DFT results

A Si dangling bond (backed by three Si, a centre of the Pb family) with added OH near the interface of SiO2 on strained Si0.75Ge0.25(110), lattice-matched in-plane to Si (1.0 Å deep in Si0.75Ge0.25, measured from interface 1) was studied in r²SCAN (remark: one site in one model; the site was built around H, so may be tight; a lower structure may be missing; its depth differs with its charge; not checked against measurements), where its binding energy (positive if bound) relative to a free OH radical, charge 0 before and after equals 4.66 eV, its binding energy (positive if bound) relative to a free OH radical, Fermi level at the VBM of Si0.75Ge0.25 equals 4.66 eV, its E_bind (gas-phase OH radical reference, >0 = bound), EF at midgap of Si0.75Ge0.25 equals 4.66 eV and its ΔEb (positive if bound) relative to a free OH radical for EF = E_CBM(Si0.75Ge0.25) equals 4.52 eV.
Within r²SCAN, a Ga dangling bond (backed by three N) with added OH near the interface of SiO2 on the polar faces of Al0.25Ga0.75N (0.5 Å into the Al0.25Ga0.75N from interface 1, the metal face, (0001), of Al0.25Ga0.75N against SiO2) (remark: one site in one model; the site was built around H, so may be tight; a lower structure may be missing; the passivant also bonds to other atoms; not checked against measurements) is found to have a binding energy (positive if bound) relative to a free OH radical, charge 0 before and after of 5.41 eV, a binding energy (positive if bound) relative to a free OH radical, Fermi level at the VBM of Al0.25Ga0.75N of 2.96 eV, an E_bind (gas-phase OH radical reference, >0 = bound), EF at midgap of Al0.25Ga0.75N of 4.40 eV and a ΔEb (positive if bound) relative to a free OH radical for EF = E_CBM(Al0.25Ga0.75N) of 5.41 eV.
OH added to a Si dangling bond backed by two N and one O, near the interface between Si2N2O and the (001) face of Si (3.4 angstroms inside the Si2N2O (amorphous) from interface 2) was studied in r²SCAN (remark: one site in one model; the site was built around H, so may be tight; a lower structure may be missing; the passivant also bonds to other atoms; not checked against measurements), where its binding energy (positive if bound) relative to a free OH radical, charge 0 before and after equals 4.80 eV, its OH removal energy to a free OH radical with EF at the silicon valence-band maximum equals 3.45 eV, its OH-radical binding energy, positive if bound, Fermi level at the gap center of Si equals 3.83 eV and its E_bind (gas-phase OH radical reference, >0 = bound), EF = E_CBM of Si equals 4.21 eV.